Computed values

InGaZnO4 (amorphous, quench rate = 270 K/ps), O atom (bonded to 2 In, 1 Ga and 1 Zn; 3.51 Å from the defect) at an O vacancy holding one H (charge +1; as H on metal; the missing O was bonded to 1 In, 1 Ga and 1 Zn; nearest metals Ga at 1.8 Å, Zn at 1.9 Å, In at 2.2 Å, Zn at 3.2 Å and Ga at 3.2 Å)
functional: LAK on r2SCAN geometries
remark: such values missed their lab check; a learned potential made the glass
oxygen-17 quadrupolar coupling C_Q: -1.24 MHz